{"compound": "Fe2 La2 Mn1 Rh1 Si4", "space_group": "C222", "method": "PBEsol+DMFT", "calculated VBM–CBM gap [eV]": 0.0}
{"compound": "Hg4 S3 Te1", "space_group": "Pmn2_1", "method": "HISS+SOC", "calculated VBM–CBM gap [eV]": 0.6}
{"compound": "scandium copper silicide (Sc2CuSi2)", "space_group": "P4/mbm", "method": "HSE", "calculated VBM–CBM gap [eV]": 0.0}
{"compound": "Au1 C1 N1 O1", "space_group": "Cmcm", "method": "PBE0", "calculated VBM–CBM gap [eV]": 2.6}